Computed values

1. MnPt<sub>2</sub>Se<sub>6</sub> in No. 12, two-dimensional (2D) nanosheet, 1 layer: rVV10 ionization potential 5.53 eV
2. Mo<sub>3</sub>S<sub>2</sub>SeTe<sub>3</sub> in No. 8, two-dimensional (2D) nanosheet, 2 layers: r²SCAN+rVV10+SOC (remark: doubtful) ionization potential 5.52 eV
3. tolovkite (IrSbS), (001) surface plane, 12.1 Å film: r2SCAN ionization potential 5.09 eV
4. F₆RaSn(112̄0) surface in #148, film thickness 7.6 Å: HISS+SOC ionization potential 11.79 eV
5. PbCdSe<sub>2</sub>(10-10) surface in No. 186, 3.7 Å film: r2SCAN ionization potential 5.28 eV
6. LiCaGaF6 in P312, (11-20) surface, 7.6 Å film: r²SCAN+D3(BJ)-ATM+SOC ionization potential 8.78 eV
7. PbSnS<sub>2</sub>(10-10) surface in No. 164, 8.3 Å film: PBEsol (remark: doubtful: the cells may differ in a second way, such as a distortion that only some of them made, so their differences needn't come from the stated change) ionization potential 4.43 eV
8. GaN (gallium nitride), slab cut parallel to the (110) plane, about 8 Å thick, with Al for the outermost Ga: HSE06 ionization potential 5.08 eV
9. Cs<sub>2</sub>GeBr<sub>6</sub>(110) surface in No. 225, 15.1 Å film: PBEsol ionization potential 6.35 eV
10. SnGeTe<sub>2</sub>(100) surface in No. 43, 10.8 Å film: PBEsol ionization potential 4.53 eV
11. Ga<sub>2</sub>Al<sub>2</sub>BAs<sub>5</sub>(11-20) surface in No. 160, 3.9 Å film: WC ionization potential 5.28 eV
12. SrSeO<sub>4</sub> (strontium selenate) in No. 14, (001) surface plane, 3.5 Å film: PBEsol+D3(BJ) ionization potential 7.09 eV
13. ZnWO4 in P21/c, (001) surface, 10.3 Å film: r²SCAN+rVV10 ionization potential 7.59 eV
14. YAgOSe(11-20) surface in No. 166, 3.9 Å film: r2SCAN ionization potential 5.41 eV
15. pyrite-type platinum dioxide(110) surface, 10.4 Å film: HSE06 ionization potential 7.07 eV
16. AgZn<sub>2</sub>GaS<sub>4</sub>(100) surface in No. 121, 11.0 Å film: HSE06 ionization potential 6.82 eV